HSE predicts that Tl2TeCl2Br4 (C2/m, No. 12) has a calculated smallest direct gap of 3.171 eV and a hole mass (harmonic mean over directions) of 2.099 m_e. HSE gives the (010) surface of LiSrAs (Pnma) (4.5 Å film) a calculated smallest direct gap of 1.041 eV. DFT-LDA predicts that the (0001) surface of In2Te (P-3m1) (5.5 Å film) has a calculated smallest direct gap of 0.991 eV. r2SCAN+D3(BJ) gives a two-dimensional crystal of WMoS2Te2 (P2/m, No. 10) (number of layers: 3) a calculated smallest direct gap of 1.214 eV. HSE06+D3 gives ZrPt2S6 (C2/m, No. 12) a calculated smallest direct gap of 1.973 eV. SG4 predicts that KBiSTe(11-20) (R3m, No. 160) (4.3 Å thick) has a calculated smallest direct gap of 2.107 eV. HISS gives phosphonium bromide (PH4Br) (P4/nmm, No. 129) a calculated smallest direct gap of 6.016 eV and a hole mass (harmonic mean over directions) of 2.133 m_e. r²SCAN gives K2Li2ThS4(010) (C2/m, No. 12) (4.1 Å thick) a calculated smallest direct gap of 3.144 eV.